Relaxed structures from a DFT study of Ge on Si's site at the Si core of the Frank partial of vacancy type in SiC (P63mc)

They can include metastable forms and reference structures, such as a clean host or a free molecule. Learned potentials proposed many of the starting structures, and made any amorphous part.

The defect in the perfect supercell (C384GeSi383, charge -2), relaxed in r2SCAN:
768
Lattice="15.992 -20.1532 0 15.992 20.1532 0 0 0 12.3107" pbc="T T T"
Si 17.769 -17.63 -0.001
C 17.767 -15.737 0.004
Si 15.99 -15.114 0.003
C 10.661 -13.228 0.001
C 15.992 -13.226 0.001
C 21.323 -13.227 0.001
Si 14.215 -12.596 0
Si 19.546 -12.596 0
C 10.662 -8.19 -0.001
C 15.993 -8.189 -0.001
C 21.323 -8.189 -0.001
Si 7.109 -7.56 0
Si 12.439 -7.559 0
Si 17.769 -7.559 0
Si 23.099 -7.559 0
C 7.109 -5.666 0.003
C 12.437 -5.664 0.004
C 17.767 -5.664 0.004
C 23.097 -5.664 0.004
Si 5.333 -5.042 0.003
Si 10.661 -5.04 0.003
Si 15.991 -5.04 0.003
Si 21.321 -5.04 0.003
Si 26.651 -5.04 0.003
C 10.663 -3.152 0.001
C 15.992 -3.152 0.001
C 21.322 -3.152 0.001
C 26.651 -3.151 0.001
Si 8.888 -2.521 -0.001
Si 14.216 -2.521 0
Si 19.546 -2.52 0
Si 24.875 -2.52 0
C 5.332 1.888 -0.001
C 10.662 1.887 -0.001
C 15.993 1.887 0
C 21.323 1.887 0
C 26.653 1.887 0
Si 7.109 2.518 0
Si 12.439 2.518 0
Si 17.769 2.518 0
Si 23.099 2.518 0
Si 28.43 2.519 0
C 7.106 4.413 0.004
C 12.436 4.412 0.004
C 17.767 4.412 0.004
C 23.097 4.412 0.004
C 28.428 4.413 0.004
Si 5.33 5.038 0.003
Si 10.66 5.036 0.003
Si 15.99 5.036 0.003
Si 21.321 5.036 0.003
Si 26.651 5.037 0.003
C 10.661 6.925 0.001
C 15.992 6.925 0.001
C 21.323 6.925 0.001
Si 8.885 7.556 0
Si 14.215 7.556 0
Si 19.546 7.556 0
Si 24.877 7.556 0
C 10.661 11.963 -0.001
C 15.992 11.963 -0.001
Si 12.438 12.593 0
Si 17.769 12.593 0
C 12.435 14.488 0.004
C 17.767 14.489 0.004
Si 15.102 -17.63 1.539
C 15.101 -15.737 1.543
Si 13.324 -15.115 1.542
Si 18.657 -15.114 1.542
C 13.326 -13.227 1.54
C 18.658 -13.226 1.54
Si 11.55 -12.596 1.539
Si 16.881 -12.596 1.539
C 11.552 -10.702 1.535
C 16.883 -10.701 1.535
C 22.214 -10.702 1.535
Si 7.998 -10.079 1.536
Si 13.329 -10.078 1.536
Si 18.659 -10.078 1.536
C 7.997 -8.191 1.538
C 13.327 -8.189 1.538
C 18.658 -8.189 1.538
C 23.988 -8.19 1.538
Si 9.774 -7.559 1.539
Si 15.104 -7.558 1.539
Si 20.434 -7.559 1.539
Si 25.765 -7.559 1.539
C 9.773 -5.665 1.543
C 15.102 -5.664 1.543
C 20.432 -5.664 1.543
C 25.762 -5.664 1.543
Si 7.997 -5.041 1.542
Si 13.326 -5.04 1.542
Si 18.656 -5.04 1.542
Si 23.986 -5.04 1.542
C 2.732 -3.175 1.54
C 8 -3.152 1.54
C 13.328 -3.152 1.54
C 18.657 -3.152 1.54
C 23.987 -3.151 1.54
C 29.318 -3.151 1.54
Si 6.225 -2.521 1.539
Si 11.552 -2.521 1.539
Si 16.881 -2.52 1.539
Si 22.21 -2.52 1.539
Si 27.54 -2.52 1.539
C 0.891 -0.557 1.536
C 6.223 -0.626 1.535
C 11.553 -0.626 1.535
C 16.883 -0.626 1.535
C 22.213 -0.626 1.535
C 27.543 -0.626 1.535
Si 2.675 0.014 1.536
Si 8 -0.001 1.536
Si 13.329 -0.002 1.536
Si 18.659 -0.002 1.536
Si 23.989 -0.002 1.536
Si 29.32 -0.002 1.536
C 2.671 1.898 1.538
C 7.997 1.887 1.538
C 13.328 1.887 1.538
C 18.658 1.887 1.538
C 23.988 1.887 1.538
C 29.319 1.888 1.538
Si 4.446 2.523 1.539
Si 9.774 2.518 1.539
Si 15.104 2.518 1.539
Si 20.434 2.518 1.539
Si 25.765 2.518 1.539
C 4.442 4.416 1.543
C 9.771 4.412 1.543
C 15.102 4.412 1.543
C 20.432 4.412 1.543
C 25.763 4.412 1.543
Si 7.995 5.037 1.542
Si 13.325 5.036 1.542
Si 18.655 5.036 1.542
Si 23.986 5.037 1.542
C 7.996 6.925 1.54
C 13.326 6.925 1.54
C 18.657 6.925 1.54
C 23.988 6.925 1.54
Si 6.22 7.557 1.539
Si 11.55 7.556 1.539
Si 16.881 7.556 1.539
Si 22.212 7.556 1.539
C 22.214 9.45 1.535
C 11.552 9.45 1.535
C 16.883 9.45 1.535
Si 7.998 10.075 1.536
Si 13.329 10.074 1.536
Si 18.66 10.074 1.536
C 13.327 11.963 1.538
C 18.659 11.963 1.538
Si 15.103 12.593 1.539
Si 20.439 12.589 1.539
C 15.101 14.489 1.542
C 20.441 14.48 1.543
Si 13.324 15.113 1.542
Si 18.667 15.101 1.542
Ge 16.881 17.634 1.539
Si 15.99 -20.139 3.081
C 15.99 -18.255 3.082
Si 17.769 -17.631 3.079
C 17.767 -15.737 3.082
Si 15.99 -15.114 3.082
C 10.661 -13.228 3.079
C 15.992 -13.226 3.079
C 21.323 -13.227 3.079
Si 14.215 -12.596 3.078
Si 19.546 -12.596 3.078
C 8.887 -10.703 3.074
C 14.217 -10.702 3.074
C 19.548 -10.702 3.074
Si 10.664 -10.078 3.075
Si 15.994 -10.078 3.075
Si 21.325 -10.078 3.075
C 10.662 -8.19 3.077
C 15.993 -8.189 3.077
C 21.323 -8.189 3.077
Si 7.109 -7.56 3.078
Si 12.439 -7.559 3.078
Si 17.769 -7.559 3.078
Si 23.099 -7.559 3.078
C 7.109 -5.666 3.082
C 12.437 -5.664 3.082
C 17.767 -5.664 3.082
C 23.097 -5.664 3.082
Si 5.333 -5.042 3.082
Si 10.661 -5.04 3.081
Si 15.991 -5.04 3.081
Si 21.321 -5.04 3.081
Si 26.651 -5.04 3.081
C 5.343 -3.153 3.083
C 10.663 -3.152 3.079
C 15.992 -3.152 3.078
C 21.322 -3.152 3.078
C 26.651 -3.151 3.079
Si 3.571 -2.522 3.083
Si 8.888 -2.521 3.078
Si 14.216 -2.521 3.078
Si 19.546 -2.52 3.078
Si 24.875 -2.52 3.078
C 3.557 -0.626 3.074
C 8.888 -0.626 3.074
C 14.218 -0.626 3.074
C 19.548 -0.626 3.074
C 24.878 -0.626 3.074
C 30.209 -0.626 3.075
Si 5.334 -0.001 3.075
Si 10.664 -0.002 3.075
Si 15.994 -0.002 3.075
Si 21.324 -0.002 3.075
Si 26.654 -0.001 3.075
C 5.332 1.888 3.077
C 10.662 1.887 3.077
C 15.993 1.887 3.077
C 21.323 1.887 3.077
C 26.653 1.887 3.077
Si 7.109 2.518 3.078
Si 12.439 2.518 3.078
Si 17.769 2.518 3.078
Si 23.099 2.518 3.078
Si 28.43 2.519 3.078
C 7.106 4.413 3.082
C 12.436 4.412 3.082
C 17.767 4.412 3.082
C 23.097 4.412 3.082
C 28.428 4.413 3.082
Si 5.33 5.038 3.082
Si 10.66 5.036 3.081
Si 15.99 5.036 3.081
Si 21.321 5.036 3.081
Si 26.651 5.037 3.081
C 10.661 6.925 3.078
C 15.992 6.925 3.078
C 21.323 6.925 3.079
Si 8.885 7.556 3.078
Si 14.215 7.556 3.078
Si 19.546 7.556 3.078
Si 24.877 7.556 3.078
C 14.217 9.45 3.074
C 19.548 9.45 3.074
C 8.887 9.45 3.074
Si 10.663 10.075 3.075
Si 15.994 10.074 3.075
Si 21.325 10.073 3.075
C 10.661 11.963 3.077
C 15.992 11.963 3.078
C 21.325 11.961 3.078
Si 12.438 12.594 3.078
Si 17.769 12.593 3.078
C 12.435 14.488 3.082
C 17.767 14.489 3.081
Si 15.985 15.102 3.09
C 15.959 16.979 3.134
Si 14.202 17.631 3.088
Si 15.101 -17.63 4.619
C 15.1 -15.737 4.622
Si 13.324 -15.115 4.62
Si 18.656 -15.115 4.62
C 13.326 -13.227 4.617
C 18.658 -13.227 4.617
Si 11.55 -12.596 4.617
Si 16.881 -12.596 4.617
C 11.552 -10.702 4.613
C 16.883 -10.702 4.613
C 22.214 -10.702 4.613
Si 7.998 -10.079 4.614
Si 13.329 -10.078 4.614
Si 18.659 -10.078 4.614
C 7.997 -8.19 4.617
C 13.327 -8.189 4.616
C 18.658 -8.189 4.616
C 23.988 -8.19 4.616
Si 9.774 -7.559 4.617
Si 15.104 -7.558 4.617
Si 20.434 -7.559 4.617
Si 25.764 -7.559 4.617
C 9.773 -5.665 4.621
C 15.102 -5.664 4.62
C 20.432 -5.664 4.62
C 25.762 -5.665 4.62
Si 7.997 -5.04 4.62
Si 13.326 -5.04 4.62
Si 18.656 -5.04 4.62
Si 23.985 -5.04 4.62
C 2.665 -3.15 4.617
C 8.001 -3.152 4.619
C 13.328 -3.152 4.617
C 18.657 -3.152 4.617
C 23.986 -3.151 4.617
C 29.308 -3.153 4.624
Si 6.226 -2.521 4.619
Si 11.552 -2.521 4.617
Si 16.881 -2.52 4.617
Si 22.21 -2.52 4.616
Si 27.536 -2.521 4.62
C 0.89 -0.626 4.613
C 6.223 -0.626 4.613
C 11.553 -0.626 4.613
C 16.883 -0.626 4.613
C 22.213 -0.626 4.613
C 27.543 -0.626 4.614
Si 2.667 -0.002 4.613
Si 7.999 -0.001 4.614
Si 13.329 -0.002 4.614
Si 18.659 -0.002 4.613
Si 23.989 -0.001 4.614
Si 29.319 -0.001 4.614
C 2.666 1.888 4.616
C 7.997 1.887 4.616
C 13.328 1.887 4.616
C 18.658 1.887 4.616
C 23.988 1.887 4.616
C 29.318 1.888 4.617
Si 4.443 2.518 4.617
Si 9.774 2.518 4.617
Si 15.104 2.518 4.617
Si 20.434 2.518 4.617
Si 25.764 2.518 4.617
C 4.44 4.413 4.62
C 9.771 4.412 4.62
C 15.102 4.412 4.62
C 20.432 4.412 4.62
C 25.762 4.412 4.62
Si 7.995 5.037 4.62
Si 13.325 5.036 4.62
Si 18.656 5.036 4.62
Si 23.986 5.037 4.62
C 7.996 6.925 4.617
C 13.326 6.925 4.617
C 18.657 6.925 4.617
C 23.988 6.925 4.617
Si 6.22 7.557 4.617
Si 11.55 7.555 4.617
Si 16.881 7.555 4.617
Si 22.212 7.556 4.617
C 11.552 9.45 4.613
C 16.883 9.45 4.613
C 22.214 9.45 4.613
Si 7.998 10.075 4.614
Si 13.328 10.073 4.614
Si 18.66 10.074 4.614
C 13.325 11.961 4.617
C 18.658 11.963 4.616
Si 15.101 12.589 4.62
Si 20.435 12.594 4.617
C 15.097 14.48 4.626
C 20.433 14.489 4.62
Si 13.322 15.111 4.622
Si 18.656 15.113 4.62
Si 16.877 17.631 4.631
C 15.992 -18.265 6.155
Si 17.769 -17.635 6.156
C 17.767 -15.74 6.159
Si 15.99 -15.114 6.159
C 10.661 -13.228 6.156
C 15.992 -13.226 6.156
C 21.323 -13.228 6.156
Si 14.215 -12.596 6.155
Si 19.546 -12.596 6.156
C 8.887 -10.703 6.152
C 14.218 -10.702 6.152
C 19.548 -10.702 6.152
Si 10.664 -10.078 6.152
Si 15.994 -10.078 6.152
Si 21.325 -10.078 6.152
C 10.662 -8.19 6.155
C 15.993 -8.189 6.155
C 21.323 -8.19 6.155
Si 7.108 -7.559 6.156
Si 12.439 -7.559 6.156
Si 17.769 -7.558 6.156
Si 23.099 -7.559 6.155
C 7.106 -5.664 6.159
C 12.437 -5.664 6.159
C 17.767 -5.664 6.159
C 23.097 -5.664 6.159
Si 5.33 -5.04 6.159
Si 10.661 -5.04 6.159
Si 15.991 -5.04 6.159
Si 21.32 -5.04 6.159
Si 26.649 -5.041 6.159
C 5.332 -3.151 6.156
C 10.664 -3.152 6.157
C 15.992 -3.152 6.156
C 21.322 -3.152 6.156
C 26.648 -3.152 6.158
Si 3.555 -2.52 6.155
Si 8.888 -2.52 6.156
Si 14.216 -2.52 6.155
Si 19.546 -2.52 6.155
Si 24.873 -2.52 6.156
C 3.556 -0.625 6.152
C 8.888 -0.626 6.152
C 14.218 -0.626 6.152
C 19.548 -0.626 6.152
C 24.877 -0.626 6.152
C 30.208 -0.626 6.152
Si 0.001 -0.001 6.153
Si 5.333 -0.001 6.152
Si 10.664 -0.002 6.152
Si 15.994 -0.002 6.152
Si 21.324 -0.002 6.152
Si 26.654 -0.001 6.153
C 5.331 1.887 6.155
C 10.662 1.887 6.155
C 15.993 1.887 6.155
C 21.323 1.887 6.155
C 26.653 1.887 6.155
Si 7.108 2.518 6.156
Si 12.439 2.518 6.156
Si 17.769 2.518 6.156
Si 23.099 2.518 6.156
Si 28.429 2.519 6.156
C 7.106 4.412 6.159
C 12.436 4.412 6.159
C 17.767 4.412 6.159
C 23.097 4.412 6.159
C 28.428 4.413 6.159
Si 5.329 5.037 6.159
Si 10.66 5.036 6.159
Si 15.99 5.036 6.159
Si 21.321 5.036 6.159
Si 26.651 5.037 6.159
C 10.661 6.925 6.156
C 15.992 6.924 6.156
C 21.323 6.925 6.156
Si 8.885 7.556 6.155
Si 14.215 7.555 6.155
Si 19.546 7.556 6.155
Si 24.877 7.556 6.155
C 14.217 9.449 6.152
C 8.886 9.45 6.152
C 19.548 9.45 6.152
Si 10.663 10.074 6.152
Si 15.994 10.073 6.153
Si 21.325 10.075 6.152
C 10.661 11.963 6.155
C 15.993 11.96 6.156
C 21.324 11.963 6.155
Si 12.437 12.593 6.156
Si 17.769 12.594 6.156
C 12.433 14.487 6.16
C 17.766 14.489 6.159
Si 15.989 15.111 6.16
C 15.989 17 6.164
Si 14.212 17.632 6.158
Si 15.103 -17.634 7.695
C 15.101 -15.74 7.698
Si 13.324 -15.116 7.698
Si 18.656 -15.116 7.698
C 13.326 -13.227 7.695
C 18.657 -13.227 7.695
Si 11.55 -12.597 7.694
Si 16.881 -12.596 7.694
C 11.552 -10.702 7.691
C 16.883 -10.702 7.691
C 22.213 -10.702 7.691
Si 7.998 -10.078 7.691
Si 13.329 -10.078 7.691
Si 18.66 -10.078 7.691
C 7.997 -8.19 7.694
C 13.328 -8.19 7.694
C 18.658 -8.189 7.694
C 23.988 -8.19 7.694
Si 9.774 -7.559 7.694
Si 15.104 -7.559 7.694
Si 20.434 -7.559 7.694
Si 25.764 -7.56 7.694
C 9.772 -5.664 7.698
C 15.102 -5.664 7.698
C 20.432 -5.664 7.698
C 25.76 -5.665 7.698
Si 7.995 -5.04 7.697
Si 13.326 -5.04 7.697
Si 18.656 -5.04 7.697
Si 23.985 -5.04 7.697
C 2.665 -3.151 7.695
C 7.998 -3.151 7.695
C 13.328 -3.152 7.695
C 18.657 -3.151 7.695
C 23.985 -3.152 7.695
C 29.315 -3.153 7.695
Si 6.221 -2.52 7.694
Si 11.552 -2.52 7.694
Si 16.881 -2.52 7.694
Si 22.209 -2.52 7.694
Si 27.538 -2.521 7.694
C 0.89 -0.626 7.691
C 6.222 -0.626 7.691
C 11.553 -0.626 7.691
C 16.883 -0.626 7.691
C 22.212 -0.626 7.691
C 27.543 -0.626 7.691
Si 2.667 -0.001 7.691
Si 7.999 -0.002 7.691
Si 13.329 -0.002 7.691
Si 18.659 -0.002 7.691
Si 23.989 -0.001 7.691
Si 29.319 -0.001 7.691
C 2.666 1.887 7.694
C 7.997 1.887 7.694
C 13.328 1.887 7.694
C 18.658 1.887 7.694
C 23.988 1.887 7.694
C 29.318 1.888 7.694
Si 4.442 2.518 7.694
Si 9.773 2.518 7.694
Si 15.104 2.518 7.694
Si 20.434 2.518 7.694
Si 25.764 2.518 7.695
C 4.44 4.413 7.698
C 9.771 4.412 7.698
C 15.102 4.412 7.698
C 20.432 4.412 7.698
C 25.762 4.413 7.698
Si 7.995 5.037 7.697
Si 13.325 5.036 7.697
Si 18.656 5.036 7.697
Si 23.986 5.037 7.698
C 7.996 6.925 7.695
C 13.326 6.924 7.695
C 18.657 6.924 7.695
C 23.988 6.925 7.695
Si 6.22 7.556 7.694
Si 11.55 7.555 7.694
Si 16.881 7.555 7.694
Si 22.211 7.556 7.694
C 11.552 9.45 7.691
C 16.883 9.449 7.691
C 22.214 9.45 7.691
Si 7.998 10.075 7.691
Si 13.328 10.074 7.691
Si 18.66 10.074 7.691
C 13.326 11.962 7.694
C 18.658 11.963 7.694
Si 15.103 12.592 7.694
Si 20.435 12.594 7.694
C 15.1 14.486 7.698
C 20.433 14.489 7.698
Si 13.323 15.111 7.697
Si 18.656 15.113 7.697
Si 16.88 17.632 7.694
C 15.992 -18.265 9.232
Si 17.769 -17.634 9.233
C 17.767 -15.74 9.237
Si 15.99 -15.114 9.236
C 10.661 -13.228 9.234
C 15.992 -13.226 9.233
C 21.323 -13.228 9.234
Si 14.215 -12.596 9.233
Si 19.546 -12.596 9.233
C 8.887 -10.703 9.229
C 14.218 -10.702 9.229
C 19.548 -10.702 9.229
Si 10.664 -10.078 9.23
Si 15.994 -10.078 9.23
Si 21.325 -10.078 9.23
C 10.662 -8.19 9.232
C 15.993 -8.189 9.232
C 21.323 -8.19 9.233
Si 7.108 -7.559 9.233
Si 12.439 -7.559 9.233
Si 17.769 -7.558 9.233
Si 23.099 -7.559 9.233
C 7.106 -5.664 9.237
C 12.437 -5.664 9.237
C 17.767 -5.664 9.237
C 23.097 -5.664 9.237
Si 5.33 -5.04 9.236
Si 10.661 -5.04 9.236
Si 15.991 -5.04 9.236
Si 21.32 -5.04 9.236
Si 26.649 -5.041 9.236
C 5.332 -3.151 9.234
C 10.664 -3.152 9.233
C 15.992 -3.152 9.234
C 21.322 -3.152 9.234
C 26.648 -3.152 9.232
Si 3.555 -2.52 9.233
Si 8.888 -2.52 9.232
Si 14.216 -2.52 9.233
Si 19.546 -2.52 9.233
Si 24.873 -2.52 9.232
C 3.556 -0.625 9.229
C 8.888 -0.626 9.229
C 14.218 -0.626 9.229
C 19.548 -0.626 9.229
C 24.877 -0.626 9.229
C 30.209 -0.626 9.229
Si 0.001 -0.001 9.23
Si 5.333 -0.001 9.23
Si 10.664 -0.002 9.23
Si 15.994 -0.002 9.23
Si 21.324 -0.002 9.23
Si 26.654 -0.001 9.23
C 5.331 1.887 9.233
C 10.662 1.887 9.232
C 15.993 1.887 9.233
C 21.323 1.887 9.233
C 26.653 1.887 9.232
Si 7.108 2.518 9.233
Si 12.439 2.518 9.233
Si 17.769 2.518 9.233
Si 23.099 2.518 9.233
Si 28.429 2.519 9.233
C 7.106 4.412 9.237
C 12.436 4.412 9.237
C 17.767 4.412 9.237
C 23.097 4.412 9.237
C 28.428 4.413 9.237
Si 5.329 5.037 9.236
Si 10.66 5.036 9.236
Si 15.99 5.036 9.236
Si 21.321 5.036 9.236
Si 26.651 5.037 9.236
C 10.661 6.925 9.234
C 15.992 6.924 9.234
C 21.323 6.925 9.234
Si 8.885 7.556 9.233
Si 14.215 7.555 9.233
Si 19.546 7.556 9.233
Si 24.877 7.556 9.233
C 14.217 9.449 9.229
C 8.886 9.45 9.229
C 19.548 9.45 9.229
Si 10.663 10.074 9.23
Si 15.994 10.073 9.229
Si 21.325 10.075 9.23
C 10.661 11.963 9.232
C 15.993 11.96 9.231
C 21.324 11.963 9.232
Si 12.437 12.593 9.233
Si 17.769 12.593 9.233
C 12.433 14.487 9.236
C 17.766 14.489 9.237
Si 15.989 15.111 9.234
C 15.989 17 9.226
Si 14.212 17.632 9.231
Si 15.101 -17.63 10.77
C 15.1 -15.737 10.774
Si 13.324 -15.115 10.775
Si 18.656 -15.115 10.775
C 13.326 -13.227 10.773
C 18.658 -13.227 10.772
Si 11.55 -12.596 10.772
Si 16.881 -12.596 10.772
C 11.552 -10.702 10.768
C 16.883 -10.702 10.768
C 22.214 -10.702 10.768
Si 7.998 -10.079 10.768
Si 13.329 -10.078 10.769
Si 18.659 -10.078 10.769
C 7.997 -8.19 10.771
C 13.327 -8.189 10.771
C 18.658 -8.189 10.771
C 23.988 -8.19 10.771
Si 9.774 -7.559 10.772
Si 15.104 -7.558 10.772
Si 20.434 -7.559 10.772
Si 25.764 -7.559 10.772
C 9.773 -5.665 10.775
C 15.102 -5.664 10.776
C 20.432 -5.664 10.776
C 25.762 -5.665 10.776
Si 7.997 -5.04 10.774
Si 13.326 -5.04 10.775
Si 18.656 -5.04 10.775
Si 23.985 -5.04 10.775
C 2.665 -3.151 10.773
C 8.001 -3.152 10.771
C 13.328 -3.152 10.773
C 18.657 -3.151 10.773
C 23.986 -3.151 10.773
C 29.308 -3.153 10.766
Si 6.226 -2.521 10.769
Si 11.552 -2.521 10.772
Si 16.881 -2.52 10.772
Si 22.21 -2.52 10.772
Si 27.536 -2.521 10.769
C 0.89 -0.626 10.769
C 6.223 -0.626 10.768
C 11.553 -0.626 10.768
C 16.883 -0.626 10.768
C 22.213 -0.626 10.768
C 27.543 -0.626 10.768
Si 2.667 -0.002 10.769
Si 7.999 -0.001 10.769
Si 13.329 -0.002 10.769
Si 18.659 -0.002 10.769
Si 23.989 -0.001 10.769
Si 29.319 -0.001 10.768
C 2.666 1.888 10.772
C 7.997 1.887 10.771
C 13.328 1.887 10.771
C 18.658 1.887 10.771
C 23.988 1.887 10.771
C 29.318 1.888 10.771
Si 4.443 2.518 10.772
Si 9.774 2.518 10.772
Si 15.104 2.518 10.772
Si 20.434 2.518 10.772
Si 25.764 2.518 10.772
C 4.44 4.413 10.776
C 9.771 4.412 10.776
C 15.102 4.412 10.776
C 20.432 4.412 10.776
C 25.762 4.412 10.776
Si 7.995 5.037 10.775
Si 13.325 5.036 10.775
Si 18.656 5.036 10.775
Si 23.986 5.037 10.775
C 7.996 6.925 10.773
C 13.326 6.925 10.773
C 18.657 6.925 10.773
C 23.988 6.925 10.773
Si 6.22 7.557 10.772
Si 11.55 7.555 10.772
Si 16.881 7.555 10.772
Si 22.212 7.556 10.772
C 11.551 9.45 10.768
C 16.883 9.45 10.768
C 22.214 9.45 10.768
Si 7.998 10.075 10.769
Si 13.328 10.073 10.769
Si 18.66 10.074 10.769
C 13.325 11.961 10.771
C 18.658 11.963 10.771
Si 15.101 12.589 10.769
Si 20.435 12.594 10.772
C 15.097 14.48 10.769
C 20.433 14.489 10.776
Si 13.322 15.111 10.773
Si 18.656 15.113 10.775
Si 16.877 17.631 10.758
Si 15.99 -20.139 12.302
C 15.99 -18.255 12.306
C 8.887 -10.703 12.307
C 14.217 -10.702 12.307
C 19.548 -10.702 12.307
Si 10.664 -10.078 12.308
Si 15.994 -10.078 12.308
Si 21.325 -10.078 12.308
C 5.343 -3.153 12.307
Si 3.571 -2.522 12.306
C 3.557 -0.626 12.308
C 8.888 -0.626 12.307
C 14.218 -0.626 12.307
C 19.548 -0.626 12.307
C 24.878 -0.626 12.307
C 30.209 -0.626 12.306
Si 5.334 -0.001 12.308
Si 10.664 -0.002 12.308
Si 15.994 -0.002 12.308
Si 21.324 -0.002 12.308
Si 26.654 -0.001 12.308
C 14.217 9.45 12.307
C 19.548 9.45 12.307
C 8.887 9.45 12.307
Si 10.663 10.075 12.308
Si 15.994 10.074 12.308
Si 21.326 10.073 12.307
C 21.325 11.961 12.309
Si 15.985 15.102 12.304
C 15.959 16.979 12.255
Si 14.202 17.631 12.3
